[r2SCAN with HSE06 band edges] Zr3Cu4Si2 on 6H-SiC(0001) (remark: this method failed its lab check): barrier height Φ_Bn = 0.43 eV, barrier height Φ_Bp = 2.48 eV